Computed values

With HSE06 hybrid DFT, we obtain for scandium replacing hafnium (Sc_Hf) in rhombohedral ordered Hf1.5Zr0.5C (R-3m) (on 1 of 12 sublattice sites) (remark: doubtful: it includes the strain energy of another functional's geometry) a substitution energy E_sub of 0.15 eV.
Calculations on the (010) surface plane of monoclinic As3SnZn2 (Cc) (slab thickness = 12.2 Å) with DFT-LDA (remark: doubtful: it includes the strain energy of another functional's geometry) yield a surface energy γ of 0.80 J/m^2.
Calculations on monoclinic BaCu2Si (C2/m) with HISS yield an electronic density of states near the Fermi level (within about 0.4 eV) of 0.287 states/eV per atom.
With r2SCAN meta-GGA, we obtain for Sc substituting for Cu in stannite Cu2CdSiTe4 (I-42m) (1 in 8) an a-axis lattice constant of 6.202 angstrom, a unit-cell edge length c of 12.04 angstrom, a ⟨dNN⟩ (dopant site, 4-fold coordination) of 2.800 angstrom and a change in cell volume per atom of 3.375 %.
With r2SCAN meta-GGA, we obtain for the (100) surface plane of tetragonal InPt2U2 (P42/mnm) (slab thickness = 3.7 Å) an electronic density of states near the Fermi level (within about 0.2 eV) of 1.131 states/eV per atom, a spin polarisation near the Fermi level of 30.87 % and a max. atomic spin moment ms of 2.439 Bohr magnetons.
Calculations on a neutral Ca-on-Mg antisite (12-fold site) in CaMg6Cu6 (P6/mmm) (39-atom cell) with r2SCAN meta-GGA yield an electronic density of states near the Fermi level (within about 0.4 eV) of 0.415 states/eV per atom.
Calculations on Zn substituting for Pd in ScPd2Cu (P4/mmm) (1 in 16) with r²SCAN+D3(BJ)-ATM yield a substitution energy E_sub of 2.00 eV.
With LAK, we obtain for rhombohedral PbSe2Sn (R3m) a calculated minimum direct band gap of 1.080 eV.
Calculations on the (100) surface plane of orthorhombic NNb3 (Pnma) (slab thickness = 5.5 Å) with r2SCAN meta-GGA yield an average nearest-neighbour interatomic distance of 2.104 angstrom, a film thickness measured between the outermost atomic centers of 4.035 angstrom and a shortest interatomic distance of 2.066 angstrom.
With r²SCAN+rVV10, we obtain for the (10-10) surface plane of hexagonal InMg2Ni3 (P63/mmc) (slab thickness = 8.8 Å) a work function Φ of 3.93 eV.
With MACE-MPA-0 (machine-learned potential), we obtain for trigonal AuBiNiSn (P3m1) (remark: without LO-TO splitting) a highest phonon wavenumber at q = 0 (without LO–TO splitting) of 176 1/cm.
Calculations on orthorhombic GaNiV4 (Cmmm) with PBEsol+DMFT yield a maximum PM-phase persistent d-shell moment of 0.216 Bohr magnetons, a max. instantaneous d moment of 1.883 Bohr magnetons and a quasiparticle mass enhancement factor m*/mb of 1.286.